Calculated properties

Crystal	System	Functional	Remark	Result
Al(CH3)Cl2* fragmentation step giving AlCl2* + CH3* on an IrAl(110) slab with an Al/Ir mixed termination	-	optB88-vdW//rev-vdW-DF2	the same calculation in rev-vdW-DF2 missed its lab check; an earlier saddle may be higher; only an estimate, as no saddle converged	activation energy from the adsorbed reactant 0.20 eV; E_a,app (from the gas-phase reactant) -1.74 eV
gas-phase reaction AlH(CH3)F → Al(CH3) + HF	-	ωB97M-V//PBE0-D3(BJ)	this method missed its lab check on main-group barriers	single-step activation enthalpy at 298 K 323.9 kJ/mol
reaction TiCpCl2* + AlH(CH3)2Cl* → Ti(CH3)CpCl2* + AlH(CH3)Cl* on Al-terminated Al3Ti(110)	-	harmonic transition-state theory on RPBE//rev-vdW-DF2	a much lower path may exist	log10 of the forward rate constant in s⁻¹ at 200 °C, per site at unit coverages -5.9; log10 of the forward rate constant in s⁻¹ at 300 °C, per site at unit coverages -2.6; log10 of the forward rate constant in s⁻¹ at 400 °C, per site at unit coverages -0.3; lg(k_rev/s⁻¹) at 300 °C, site-normalised, unit coverages 3.7
freestanding (-111)-oriented monoclinic HfO2 (P21/c) thin film with a thickness of 6 cation layers	bare, doped with 1 Y for Hf and 1 interstitial H per 44 Å² cell, dopants in the second cation layer	one-shot HSE06 on r²SCAN+rVV10 orbitals and geometries	not checked against measurements	solution energy (taking up bixbyite Y2O3 and H2O and giving off monoclinic HfO2) 0.357 eV per Y
O vacancy near the interface of monoclinic HfO2(001) on amorphous SiO2	3.4 Å into the amorphous SiO2 from interface 1, at a site bonded to 2 Si	HSE06	one site in one model; one charge is only metastable; this method missed its lab check; includes rebonding	ε_opt(-1→0) above the m-HfO2 VBM 3.94 eV; E_relax after vertical transition (-1 → 0) 1.98 eV; mass-weighted displacement ΔQ between charge states 0 and -1 7.7 amu^½ Å
neutral Ti atom interacting with a neutral Br atom in vacuum	lowest electronic state found, relative to the separate atoms	scalar-relativistic Hartree-Fock	not checked against measurements	interatomic potential energy U(r) at r = 2 Å -0.689 eV; interatomic potential energy U(r) at r = 2.2 Å -2.467 eV
low-k organosilicate glass (SiCOH) with a 1:1 CH3:Si ratio (Si22C22O33H66 supercell)	reaction Si-CH3 + HCl → Si-Cl + CH4 of one molecule with one Si-CH3 bond, at one 1.84 Å bond picked for a low transition state, with the attacked Si bonded to 3 O and 1 C, and the leaving C to 3 H and 1 Si at angles of 111°, 111° and 112° to the bond	rev-vdW-DF2 on r²SCAN+rVV10 geometries	the same calculation in r2SCAN+rVV10 missed its lab check on reaction energies; the glass is a bond-switching model	reaction energy E_rxn (w.r.t. the isolated molecule and bare glass, by-product outgassed, negative if downhill) -0.97 eV
interstitial H near the interface of amorphous SiO2 on amorphous InGaZnO4 (model 2)	0.2 Å into the amorphous InGaZnO4 from interface 1, bonded to 1 O at charge +1, bonded to 1 In + 1 Zn at charge -1, Fermi level at the VBM of amorphous InGaZnO4, against H2 molecules	r2SCAN	one site in one model; includes a wider rearrangement of the stack; not checked against measurements	formation energy of the defect with charge q = +1 -2.42 eV
α-cristobalite SiO2(101) with 4.9 single silanols per nm²	reaction O-Hf(NEtMe)3* + H2S → O-Hf(NEtMe)2(SH)* + HNEtMe (co-reactant's ligand exchange; following O-H* + Hf(NEtMe)4 → O-Hf(NEtMe)3* + HNEtMe; the grafted Hf is bonded to one O and one OH of the surface), 1.63 nm² cell	r²SCAN+rVV10	-	zero-point energy correction to the adsorption energy before reaction 0.07 eV; ΔZPE of reaction (separated reactants → separated products) 0.16 eV
interstitial H near the interface of amorphous ZrO2 on amorphous SiO2	0.8 Å into the amorphous SiO2 from interface 1, bonded to 1 O at charge +1, bonded to 1 Zr at charge -1	r2SCAN	one site in one model; shallow levels aren't counted; includes a wider rearrangement of the stack; its depth differs with its charge	thermodynamically stable charge state with E_F at the valence band maximum of amorphous ZrO2 1 e; stable defect charge for the Fermi level at the bottom of the conduction band of amorphous ZrO2 -1 e
bare Cu(111)	CF3C2H4SH adsorbed, 0.88 nm² cell	transition-state theory on r²SCAN+rVV10	-	Arrhenius parameter E_a of molecular desorption at 250 °C 0.88 eV; log10 of the prefactor of molecular desorption in s⁻¹ at 250 °C 17.5; log10[k_des,mol (s⁻¹)] at 150 °C 7.0; log10[k_des,mol (s⁻¹)] at 250 °C 9.0; log10[k_des,mol (s⁻¹)] at 350 °C 10.4; log10[k_des,mol (s⁻¹)] at 450 °C 11.3
missing O atom with N added, near the boundary of amorphous HfO2 on amorphous InGaZn4O7	1.8 Å into the amorphous InGaZn4O7 from interface 1	HISS	one site in one model; not checked against measurements	E_b(N) at constant q = 0 (vs. free N atom, E_b > 0 means bound) 3.79 eV